{"compound": "bare CoSi2(111), ending in a Si-Co-Si trilayer", "system": "ordered monolayer of the carboxylic acid C13H26O2 (R-COOH → RCOO* + ½ H2, R = dodecyl), grafting density 4.1 molecules/nm², 2 per simulation cell", "method": "optB88-vdW on rev-vdW-DF2 geometries", "remark": "this kind of calculation missed its lab check; such changes were mostly too negative; noisy by about 0.05 eV", "Φ_coated − Φ_uncoated [eV]": -2.56}
{"compound": "otherwise H-covered Si(110)", "system": "reaction GeCl4(g) → GeCl3* + Cl* (dissociative adsorption) at two top atoms that face each other across a trough (bare Si and bare Si), 1.25 nm² cell", "method": "HSE06-D3(BJ)//r2SCAN+rVV10", "remark": "r2SCAN+rVV10 missed its lab check on barriers", "activation energy with respect to the adsorbed reactant [eV]": 0.09, "saddle-point energy relative to the separated reactants [eV]": -0.43, "barrier for the reverse reaction [eV]": 2.74, "E_a,overall (largest energy increase from any state to a later one) [eV]": 0.09}
{"compound": "grain boundary diffusion of W in bcc Mo along the Σ5(310)[001] symmetric tilt boundary", "method": "RPBE", "remark": "the same calculation in r2SCAN missed its lab check", "activation energy Q for diffusion parallel to [001], incl. any defect formation [eV]": 2.81, "activation energy Q for diffusion parallel to [1-30], incl. any defect formation [eV]": 3.24, "activation energy difference relative to bulk diffusion, along the easiest direction [eV]": -1.40, "activation energy in the easiest direction minus the bulk value, plus the segregation energy [eV]": -1.40}
{"compound": "hydroxylated (0001) surface of wurtzite ZnO with 5.6 bridging OH groups per nm²", "system": "surface O atom (bonded to H and Zn, and to Zr of the adsorbate; donating an H bond to O; 0.6 Å above the adsorbate-free surface's top heavy atom) beside the adsorbed product of the step O-H* + ZrCp(NMe2)3 → O-Zr(C5H5)(NMe2)2* + HNMe2, coverage = 0.92/nm2", "method": "r2SCAN ΔSCF on r2SCAN+rVV10 geometries", "remark": "its lab check passed, but had no case like this; the slab has an unscreened polarization field; the product may have lower forms", "relaxation contribution to the O 1s chemical shift with respect to the substrate peak [eV]": 0.74}
{"compound": "Rh(111) (clean surface)", "system": "surface Rh atom (bonded to 9 Rh, and to Cl of the adsorbate; level with the adsorbate-free surface's top heavy atom; one of 6 alike) beside reacted MoOCl4 (split into Cl2MoO (on Rh) and 2 × Cl (on Rh)), coverage = 1.01/nm2", "method": "RPBE ΔSCF on r2SCAN+rVV10 geometries", "remark": "its lab check passed, but had no case like this; other products may be lower", "E_B(Rh 3d5/2) (E_F = 0, calibrated to one experimental line) [eV]": 306.92, "XPS chemical shift of Rh 3d5/2 from the substrate component [eV]": -0.30}
{"compound": "β-silicon carbide", "system": "Si-site Au (AuSi), 3C polytype, charge +1, spin 1, about C1 symmetry", "method": "HSE06", "remark": "the ground state is unsure", "N↑ − N↓ summed over all Au atoms [electrons]": 0.36, "N↑ − N↓ summed over all C atoms [electrons]": 1.49, "N↑ − N↓ summed over all Si atoms [electrons]": 0.15}
{"compound": "rutile germanium dioxide", "system": "Ge-site Ir (IrGe), charge 0, spin 1/2, about D2h symmetry, nucleus: Ge with 6 O at 1.86 to 1.91 Å, 3.46 Å from the atom with the most spin, mean of 4 alike", "method": "HSE06", "nuclear quadrupole coupling constant C_Q of ⁷³Ge [MHz]": 17.5, "asymmetry parameter of the electric-field-gradient (EFG) tensor": 0.66, "net spin within the atom's Voronoi cell [electrons]": -0.001, "net s-electron spin within the atom's projector augmented-wave sphere [electrons]": -0.001, "p contribution to the site's PAW-sphere spin magnetisation [electrons]": -0.001}
{"compound": "(OH + H)/AlN(10-10) at full coverage (one OH atop each surface Al, one H atop each surface N)", "system": "band of the antisymmetric Mo-O stretch of O bonded to Mo (mixed with the bend of NH bonded to three Al; one mode per cell) at the reacting site after the step O-H* + MoO2Cl2 → O-MoO2Cl* + HCl, cell area 0.9 nm²", "method": "rev-vdW-DF2", "remark": "not checked against measurements; the product may have lower forms", "surface-normal component of the infrared intensity per cell [km/mol]": 68}
{"compound": "2H-CdS (P6₃mc) doped with Br at 6.25% of the S sites (1.2×10²¹ Br per cm³)", "system": "neutral dopants in a periodic supercell, lattice constants fixed at the undoped r2SCAN+rVV10 values, without SOC", "method": "TASK on r2SCAN geometries", "remark": "the same calculation in HSE06 missed its lab check", "conductivity effective mass along c (pristine host, rigid-band model, same electron density) [m_0]": 0.495, "in-plane (⊥ c) electron optical mass for the rigid-band host at equal carrier concentration [m_0]": 0.549}
{"compound": "thermal Ir ALD on Ir(100) with (EtCp)Ir(CHD) as the precursor and H2 as the co-reactant", "system": "doses: 10 Pa for 2 s then 100 Pa for 10 s, with 5 s purges, chd: 1,3-cyclohexadiene", "method": "a mean-field microkinetic model on optB88-vdW//rev-vdW-DF2 (worse than guessing on published processes)", "remark": "this model missed its lab check; the model has no sink for the precursor's carbon, so any that stays limits growth", "ALD window lower temperature limit, 50–400 °C scan [°C]": 250}
{"compound": "β-gallium oxide", "space_group": "C2/m, monoclinic", "system": "Ga-site Hf neighboring Ga-site Mg (HfGa–MgGa), charge +1, spin 1/2, on the Ga site with 6 O at a mean 2.00 Å and the Ga site with 6 O at a mean 2.00 Å, about C1 symmetry, nucleus: Ga with 6 O at 1.93 to 2.09 Å, 2.09 Å from the atom with the most spin", "method": "DD-PBE0 on HSE06 geometries", "e²qQ/h for ⁶⁹Ga [MHz]": 19.0, "net spin within the atom's Voronoi cell [electrons]": -0.006}
{"compound": "gallium vacancy near the heterointerface of pseudomorphic In0.5Ga0.5As grown on InP(001)", "system": "5.2 Å into the In0.5Ga0.5As from interface 1, site bonded to 4 As", "method": "HSE06", "remark": "one site in one model", "net spin moment, q = -3 [μB]": 0.00, "shortest As-As distance across the vacancy in charge state -3 [Å]": 3.45}
{"compound": "arsenic vacancy near the Al2O3/In0.5Ga0.5As(110) interface", "system": "In0.5Ga0.5As side of interface 1 (upper (110) face, against Al2O3), 5.0 Å deep, coordinated by 2 Ga + 2 In", "method": "HISS", "remark": "one site in one model; includes a wider rearrangement of the stack; the same calculation in HSE06 missed its lab check", "Hubbard U of the defect level, U_eff, with q = 0 as the middle charge state [eV]": -0.35}
{"compound": "SiH2CH3 on silicon-terminated tetragonal MoSi2(112) with a pre-existing C6H6 coverage of 1.8 per nm²", "system": "surface cell area 1.65 nm²", "method": "rev-vdW-DF2", "remark": "this method missed its lab check on clean surfaces; the clean surface's cell may differ in width", "E_ads − E_ads(clean surface), positive if weaker [eV]": 0.17}
{"compound": "Al(CH3)3(ads) → Al(CH3)2(ads) + CH3(ads) on the Al-terminated (100) surface of RuAl at a CH3 precoverage of 6.5 nm⁻²", "system": "surface cell area 1.07 nm²", "method": "rev-vdW-DF2", "remark": "this method puts whole depositions too far uphill; the layer rearranges into a higher form than its reference, and a lower one may exist; an adsorbed state may be short-lived", "reaction energy E_rxn, non-interacting separate adsorbates [eV]": 0.57}
{"compound": "indium gallium oxide (amorphous, 1 In per 5 Ga)", "system": "Ga atom (bonded to 4 O; 3.42 Å from the defect) at an O vacancy (charge 0; the missing O was bonded to 3 Ga; nearest metals Ga at 1.5 Å, Ga at 1.6 Å, Ga at 2.1 Å, Ga at 3.3 Å and Ga at 3.4 Å)", "method": "LAK on r2SCAN geometries", "remark": "such values missed their lab check; a learned potential made the glass", "nuclear quadrupole coupling constant C_Q of ⁷¹Ga [MHz]": -19.9}
{"compound": "hydroxylated α-Al2O3(0001) (15.3 bridging OH/nm²)", "system": "Cr atom (in C5CrO5; bonded to 5 C, and to O of the surface) of the adsorbed product of the step Cr(CO)6 → Cr(CO)5* + CO, coverage = 0.73/nm2", "method": "PBEsol ΔSCF on r2SCAN+rVV10 geometries", "remark": "not checked against measurements; the product may have lower forms; less sure for a transition metal in a compound", "Cr 2p3/2 binding energy shift relative to Cr bonded to 6 C in gas-phase Cr(CO)6 [eV]": -2.08}
{"compound": "Zn-on-Hf substitutional defect near the amorphous HfO2/amorphous InGaZn4O7 heterointerface", "system": "1.9 Å inside a-HfO2 from interface #2, 8 oxygen neighbours, Fermi level at the amorphous InGaZn4O7 VBM, relative to bulk hcp Zn and hcp Hf", "method": "r2SCAN", "remark": "one site in one model; includes a wider rearrangement of the stack; not checked against measurements", "E_form(q = -2) [eV]": 10.60}
{"compound": "gas-phase ligand exchange Nb((CH3)3CN)(N(CH3)2)3 + SiH2I2 → Nb((CH3)3CN)(N(CH3)2)2I + SiH2IN(CH3)2", "method": "transition-state theory with Eckart tunneling on ωB97M-V//ωB97X-D3(BJ)", "remark": "not checked against measurements; overstated, as the saddle lies below the reactants", "log₁₀ of the rate coefficient in cm³ molecule⁻¹ s⁻¹ at 100 °C in the high-pressure limit": -12.1, "log₁₀ of the rate coefficient in cm³ molecule⁻¹ s⁻¹ at 200 °C in the high-pressure limit": -13.1, "log₁₀ of the rate coefficient in cm³ molecule⁻¹ s⁻¹ at 300 °C in the high-pressure limit": -13.8, "log₁₀ of the rate coefficient in cm³ molecule⁻¹ s⁻¹ at 400 °C in the high-pressure limit": -14.3}
{"compound": "1T-hafnium disulfide", "system": "interstitial Ar (Ar_i)", "method": "r2SCAN+rVV10", "QTAIM charge of the Ar atom with the defect in the +2 charge state [e]": -0.02, "QTAIM charge of the Ar atom with the defect in the 0 charge state [e]": -0.04}
{"compound": "SiO2 in a low-density amorphous state", "system": "reaction Si-O + NH3 → Si-NH2 + H-O of one molecule with one Si-O bond, for cleavage of one 1.63 Å bond chosen for its low transition- and final-state energies, with attack on Si bound to 4 O and the leaving O bridging 2 Si at 160°", "method": "r2SCAN+rVV10", "remark": "not checked against measurements; the glass is a bond-switching model", "energy of the pre-reaction complex relative to the gas-phase molecule and the bare glass [eV]": -0.86}
{"compound": "gallium zinc oxide (amorphous, 1 Ga per 1 Zn)", "system": "H atom (neighbours Ga at 1.61 Å (which has 3 O), Zn at 1.82 Å (3 O); nearest O at 2.80 and 2.80 Å) at an O vacancy holding two H (charge 0; as two H on metals; the missing O was bonded to 1 Ga and 2 Zn; nearest metals Ga at 1.8 Å, Zn at 2.0 Å, Zn at 2.1 Å, Zn at 2.8 Å and Zn at 3.7 Å)", "method": "LAK on r2SCAN geometries", "remark": "such values missed their lab check, which had only other elements; a learned potential made the glass", "²H quadrupolar coupling constant (C_Q) [MHz]": 0.083, "EFG tensor asymmetry": 0.20}
{"compound": "Si3Ge (P-4m2) doped with thallium to 3.8×10²⁰ cm⁻³ (1.04% of the silicon sites)", "system": "ordered alloy, neutral dopants (periodic supercell), site neighbored by 2 Si and 2 Ge, pristine r2SCAN lattice, site symmetry mm2, spin-orbit coupling excluded", "method": "r2SCAN", "remark": "the same calculation in HSE06 missed its lab check; another form is close in energy, and other methods may prefer it", "computed doping-induced band gap change between the host-like band edges [eV]": -0.137}
{"compound": "wurtzite gallium nitride", "system": "N-site S neighboring a vacancy on the Ga sublattice (SN–VGa), charge -2, Cs symmetry, local vibrational mode: the 3rd highest of 4, in a phonon gap", "method": "RPBE at r2SCAN's lattice", "remark": "its lab check passed, but had no case like this", "ω_harm [cm^-1]": 385}
{"compound": "the gas-phase ligand exchange SnH3(CH3) + SiH4 → SnH4 + SiH3CH3", "method": "transition-state theory with Eckart tunneling on PW6B95-D3(BJ)//ωB97X-D3(BJ)", "remark": "not checked against measurements", "log₁₀ of the rate coefficient in cm³ molecule⁻¹ s⁻¹ at 100 °C in the high-pressure limit": -50.0, "log₁₀ of the rate coefficient in cm³ molecule⁻¹ s⁻¹ at 200 °C in the high-pressure limit": -42.2, "log₁₀ of the rate coefficient in cm³ molecule⁻¹ s⁻¹ at 300 °C in the high-pressure limit": -37.0, "log₁₀ of the rate coefficient in cm³ molecule⁻¹ s⁻¹ at 400 °C in the high-pressure limit": -33.4}
{"compound": "a-InGaZnO (In:Ga:Zn = 4:1:1)", "system": "O atom (bonded to 2 In and 1 Ga; 3.36 Å from the defect) at an O vacancy (charge 0; the missing O was bonded to 2 In, 1 Ga and 1 Zn; nearest metals Zn at 1.7 Å, Ga at 2.0 Å, In at 2.4 Å, In at 2.6 Å and Ga at 3.2 Å)", "method": "HSE06 on r2SCAN geometries", "remark": "such values missed their lab check; a learned potential made the glass", "¹⁷O C_Q [MHz]": 6.29}
{"compound": "added helium atom in amorphous Ti35Si22N43", "system": "in one cell, at the highest saddle of the easiest endless path, with nearby atoms N 1.99, Ti 1.99, N 2.03, Ti 2.30, Ti 2.43 Å away, without zero-point energy", "method": "r2SCAN", "remark": "not checked against measurements; for H in metallic glasses such barriers are mostly above the measured ones; a learned potential made the glass", "activation energy of permeability per atom relative to He gas [eV]": 2.80}
{"compound": "aqueous cleavage of the Si-Sb bond of SiF3-SbH2 (a cluster model of antimony-doped silicon) by HF", "system": "microsolvated by 3 extra waters, 1 mol/L etchant, associative route", "method": "ωB97M-V/C-PCM//B3LYP-D4", "remark": "this method missed its lab check", "relative Gibbs energy of the post-reaction complex (25 °C, separated reactants as zero) [kJ mol⁻¹]": -61.5}
{"compound": "pre-reaction complex of the gas-phase ligand exchange RhCl(CO)2 + SiF4 → RhF(CO)2 + SiClF3", "system": "singlet spin state", "method": "ωB97X-D3(BJ)", "Si-Cl bond distance (bond that forms during the reaction) [Å]": 3.10, "MBO of the Si–Cl bond that forms in the reaction": 0.14}
{"compound": "distorted, bare (100) slab of cubic TaN", "system": "C atom (bonded to 3 H and N; one of 4 alike) of intact adsorbed Hf(NEtMe)4, coverage = 0.65/nm2", "method": "r2SCAN ΔSCF on r2SCAN+rVV10 geometries", "remark": "not checked against measurements; the thin slab distorts; the surface is metastable, as it has a lower form; the slab is probably too thin, so it may be 0.4 eV off; the hole is probably overscreened in this small cell", "core-level C 1s binding-energy shift (relative to C bonded to 3 H and N in gaseous Hf(NEtMe)4, a mean over 4 such atoms, after adding the adsorbate-free surface's work function) [eV]": -1.22, "final-state (screening) part of the C 1s shift (relative to C bonded to 3 H and N in gaseous Hf(NEtMe)4, a mean over 4 such atoms, after adding the adsorbate-free surface's work function) [eV]": -2.22}
{"compound": "hydroxylated anatase TiO2(001), with 4.7 terminal OH per nm²", "system": "C atom (bonded to 2 H and 2 C; one of 2 alike) of intact adsorbed BuOH, coverage 0.78 per nm²", "method": "r2SCAN+rVV10", "remark": "the real surface's full reconstruction is left out", "bonded C–H distance [Å]": 1.10, "minimum bond distance r_min(C–C) [Å]": 1.52, "upper end of the C–C bond-length range [Å]": 1.53, "z coordinate relative to the highest non-hydrogen atom of the slab without adsorbate [Å]": 2.0}
{"compound": "a-InGaZnO (In:Ga:Zn = 1:1:2)", "system": "In atom (neighbours O at 2.05, 2.11, 2.17, 2.25, 2.27 and 2.55 Å; nearest metal Zn at 3.14 Å; 2.74 Å from the defect) at interstitial H (charge +1; as a hydroxyl; nearest metals Zn at 2.4 Å, In at 2.6 Å, In at 2.7 Å, Zn at 2.9 Å and Zn at 3.0 Å)", "method": "HSE06 on r2SCAN geometries", "remark": "such values missed their lab check, which had only other elements; a learned potential made the glass", "¹¹⁵In quadrupolar coupling constant C_Q [MHz]": -356, "EFG tensor asymmetry": 0.83}